DFT (r2SCAN) run on In5Br4I (C2/m, #12), +3.6% [001]/[010] shear strain finished: energy relative to the unstrained structure = 1.707 meV atom⁻¹, tangential stress = 0.406 GPa
PET-OMat-S (machine-learned potential) run on Fe3CoN4 (P-43m, #215), (001)-plane biaxial strain: +1.5%, cell clamped out of plane finished: energy relative to the unstrained structure = 6.928 meV atom⁻¹, direction-averaged in-plane stress σip (positive for tension) = 7.578 GPa
PET-OMat-S (machine-learned potential) run on Be2Mg3Se2Te3 (R3m, #160), (0001) in-plane biaxial strain of -1% finished: energy relative to the unstrained structure = 1.303 meV atom⁻¹, direction-averaged in-plane stress σip (positive for tension) = -0.808 GPa
PET-OMat-S (machine-learned potential) run on Fe2Co7Pt3 (Cm, #8), (001) in-plane biaxial strain of -1% finished: energy relative to the unstrained structure = 1.881 meV atom⁻¹, direction-averaged in-plane stress σip (positive for tension) = -2.545 GPa